DFT results

At the r²SCAN+rVV10 level, a-In2O3–SnO2–SiO2 (27.4 mol% In2O3, 48.4 mol% SnO2, 24.2 mol% SiO2) (remark: a learned potential made the glass) shows a mass per unit volume of 5.917 g/cm³, a modulus of elasticity in tension of 108 GPa, a ⟨CN_cation⟩ of 5.46, a mean nearest-neighbour bond distance of 2.046 angstrom and a ΔEf of -1.99 eV atom⁻¹.